Simulation summary

Calculations on CoZrHfP [Pm, #6] (1 + 1 superlattice) with PBEsol (remark: doubtful: it includes the strain energy of another functional's geometry) yield a formation energy of -1.0 eV atom⁻¹.
With PET-OMat-S (machine-learned potential), we obtain for Mo2WNbC2Si2 [P3m1, #156] (1 + 1 superlattice) a K0 of 237 GPa.
With PET-OMat-S+D3(BJ) (machine-learned potential), we obtain for tungsten sulfoselenide [P3m1, #156] (3 + 3 superlattice) a V/N of 19 Å³ per atom.
With PBE, we obtain for MnFeNi2Ge2 [P-3m1] (1 + 1 superlattice) a V/N of 12 Å³ per atom.